Computed values

Hf3Nb2C3N2, (110)-cut slab, about 9 Å thick (on the ordered crystal's own axes), with Ge for the outermost C by BEEF-vdW -> work function Φ 4.65 eV
hexagonal La3ZrSb5 in No. 193, v(Sb) (q = 0) center (8-fold site), 36-atom cell by r2SCAN+rVV10 -> electronic density of states near the Fermi level (within about 0.4 eV) 0.328 states/eV per atom